First-principles data

Crystal, Symmetry, System, Method, Remark, Result
Mn5Si3-type Y5Si3, -, "substitutional Ge impurity at the Si site (GeSi), substituted fraction x = 1/12", rev-vdW-DF2, -, N(E) within ~0.4 eV of EF 0.658 states/eV per atom
ordered LiGaSi0.5Ge0.5, "P-4m2, no. 115", "neutral Si vacancy defect (VSi), cell size N_atoms = 24", r2SCAN, -, N(E) within ~0.4 eV of EF 0.124 states/eV per atom
AuGa, Pnma, -, rSCAN, -, N(E) within ~0.4 eV of EF 0.242 states/eV per atom
Mo6PtAl, "Pm-3, no. 200", "substitutional Cu impurity at the Pt site (CuPt), substituted fraction x = 1/4", r2SCAN, -, N(E) within ~0.4 eV of EF 0.636 states/eV per atom
ordered Sc0.5In0.5ZrN2, "R3m, no. 160", "substitutional Ga impurity at the In site (GaIn), substituted fraction x = 1/4", r2SCAN, -, N(E) within ~0.4 eV of EF 0.196 states/eV per atom
AlCu, "P63/mmc, no. 194", -, PBEsol, -, N(E) within ~0.4 eV of EF 0.243 states/eV per atom
Ge2Si9C, P3m1, "In substituting for Ge (next to 3 C and 1 Si), 1 in 6", GFN1-xTB (tight binding), "doubtful: the average over energy may be far from the value at the Fermi level itself, and can even change the other way", N(E) within ~0.4 eV of EF 0.151 states/eV per atom
D019 Mg3Sn, -, -, PBE, -, N(E) within ~0.4 eV of EF 0.420 states/eV per atom
FeCo2O4, "Imma, no. 74", "substitutional Mn impurity at the Co site (MnCo) (4-fold site), 25% Mn-doped", SCAN, -, N(E) within ~0.4 eV of EF 0.225 states/eV per atom; spin polarisation near the Fermi level 3.51 %; net μ_spin per cell 17.99 Bohr magnetons; largest on-site spin moment 4.297 Bohr magnetons
ScZnSi, P-6m2, "neutral Zn interstitial, 36-atom cell", PBE, -, N(E) within ~0.4 eV of EF 0.436 states/eV per atom
ordered PdTeSe0.5S0.5, "Pm, no. 6", "substitutional P impurity at the Se site (PSe), substituted fraction x = 1/4", PBE, -, N(E) within ~0.4 eV of EF 0.419 states/eV per atom
NaCl-type LaSb, -, -, PBEsol, -, N(E) within ~0.4 eV of EF 0.183 states/eV per atom